The Li_Al–O_N center in AlN (charge 0, spin 1/2, about Cs symmetry, nucleus: N with 3 Al at 1.82 to 1.85 Å and 1 Li at 1.92 Å, 3.31 Å from the atom with the most spin, mean of 2 alike) was studied in HSE (remark: the sign means little, as η is near 1), where its quadrupolar coupling constant CQ for nitrogen-14 equals -0.52 MHz and its electric field gradient asymmetry parameter equals 0.92. The Li_Ga–Liᵢ center in GaN (charge +1, spin 1, about Cs symmetry, nucleus: N with 3 Ga at 1.94 to 1.98 Å and 1 Li at 1.96 Å, with the most spin, mean of 2 alike) was studied in r2SCAN on HSE06 geometries, where its quadrupolar coupling constant CQ for nitrogen-14 equals 3.19 MHz and its Voronoi spin population of the atom equals 0.649 electrons.